Computed values

Q: What does SevenNet-l3i5 (machine-learned potential) give for Sr2HfZrO6 in I4/m (remark: doubtful: the cell and its end members may not have kept one structure)?
A: The energy of mixing ΔE_mix (reference states: SrHfO3 and SrZrO3, both in space group I4/mcm) is -0.398 meV atom⁻¹.